Computed values

Calculations on La₂YTaO₇ [Cmmm] with SevenNet-0+D3(BJ) (machine-learned potential) yield a lowest Γ-point phonon frequency excluding acoustic modes (imaginary reported as negative) of -108.6 cm^-1.
Calculations on MgPbO₂ [P4/nmm] (uniaxial strain ε = +1.6% along [001]) with PBEsol yield a lowest Γ-point phonon frequency excluding acoustic modes (imaginary reported as negative) of -95.71 cm^-1 and an average electronic part of the relative permittivity of 4.378.
With r2SCAN, we obtain for B1 CsI ((001) in-plane biaxial strain of -1.5%) a lowest Γ-point phonon frequency excluding acoustic modes (imaginary reported as negative) of 59.52 cm^-1.
Calculations on CuPt-ordered Ga₂PAs [R3m] ((0001) in-plane biaxial strain of -1%) with PBEsol yield a lowest Γ-point phonon frequency excluding acoustic modes (imaginary reported as negative) of 66.74 cm^-1.
Calculations on InGa₄AlN₆ [P3m1] with MACE-MPA-0 (machine-learned potential) yield a lowest Γ-point phonon frequency excluding acoustic modes (imaginary reported as negative) of 63.38 cm^-1.
With r2SCAN, we obtain for LiAlH4 [I41/a] a lowest Γ-point phonon frequency excluding acoustic modes (imaginary reported as negative) of 135.2 cm^-1.
With PET-OMat-S (machine-learned potential), we obtain for PdReS₄ [Imma] a lowest Γ-point phonon frequency excluding acoustic modes (imaginary reported as negative) of -113.7 cm^-1.
With PBEsol, we obtain for Fe₃Si [Fm3̄m] a lowest Γ-point phonon frequency excluding acoustic modes (imaginary reported as negative) of 262.4 cm^-1.
When HfSiO4 (phase not stated) is measured, the electronic permittivity is 3.8. Calculations on HfSiO₄ [Cmmm] with PBEsol yield a lowest Γ-point phonon frequency excluding acoustic modes (imaginary reported as negative) of 141.8 cm^-1 and an average electronic part of the relative permittivity of 4.320.
Calculations on Cd₂SSe [P4/mmm] (uniaxial strain ε = -0.8% along [001]) with PBEsol+D3 yield a lowest Γ-point phonon frequency excluding acoustic modes (imaginary reported as negative) of 35.59 cm^-1.
With PET-OMat-S (machine-learned potential), we obtain for SrPtAs [P6₃/mmc] (uniaxial strain ε = -3.6% along [11̄00]) a lowest Γ-point phonon frequency excluding acoustic modes (imaginary reported as negative) of 34.40 cm^-1.
Calculations on ScAlP₂ [R3̄m] with PET-OMAD-S (machine-learned potential) yield a lowest Γ-point phonon frequency excluding acoustic modes (imaginary reported as negative) of 179.4 cm^-1.
Calculations on In2AlSb3 [I-4m2] (+1% biaxial strain in the (001) plane) with rev-vdW-DF2 yield a lowest Γ-point phonon frequency excluding acoustic modes (imaginary reported as negative) of 44.93 cm^-1.
Calculations on InGaAl₂S₆ [Cm] with MACE-MPA-0 (machine-learned potential) yield a lowest Γ-point phonon frequency excluding acoustic modes (imaginary reported as negative) of 53.96 cm^-1.
Calculations on FeZrO₃ [R3̄] with SevenNet-0 (machine-learned potential) (remark: not the ground state) yield a lowest Γ-point phonon frequency excluding acoustic modes (imaginary reported as negative) of 120.2 cm^-1.
Calculations on MgAgCu [Imma] with EAM (force field) yield a lowest Γ-point phonon frequency excluding acoustic modes (imaginary reported as negative) of -34.52 cm^-1.
With SevenNet-l3i5+D3(BJ) (machine-learned potential), we obtain for ZnTlScO₄ [R3m] a lowest Γ-point phonon frequency excluding acoustic modes (imaginary reported as negative) of 65.44 cm^-1.
With PBE, we obtain for TaOTe [Cmmm] a lowest Γ-point phonon frequency excluding acoustic modes (imaginary reported as negative) of 60.11 cm^-1.
Calculations on CdZnSe₂ [P4̄m2] with PBEsol yield a lowest Γ-point phonon frequency excluding acoustic modes (imaginary reported as negative) of 51.76 cm^-1.
Calculations on ZnSe [P6₃mc] (keeping the ZnS lattice) with PBEsol yield a lowest Γ-point phonon frequency excluding acoustic modes (imaginary reported as negative) of 16.23 cm^-1.
Calculations on W₂Se₃Te [Pmm2] with PET-OMat-S+D3(BJ) (machine-learned potential) yield a lowest Γ-point phonon frequency excluding acoustic modes (imaginary reported as negative) of 20.98 cm^-1.
With LDA, we obtain for Cs₃BrI₂ [P4/mmm] (biaxially strained by +1.5% in the (001) plane, cell otherwise fixed) a lowest Γ-point phonon frequency excluding acoustic modes (imaginary reported as negative) of 28.41 cm^-1.
With PBE, we obtain for NbMnCoAl [F4̄3m] a lowest Γ-point phonon frequency excluding acoustic modes (imaginary reported as negative) of 216.1 cm^-1.
With MACE-MPA-0+D3(BJ) (machine-learned potential), we obtain for MgCdZn₃O₅ [R3m] a lowest Γ-point phonon frequency excluding acoustic modes (imaginary reported as negative) of 42.68 cm^-1.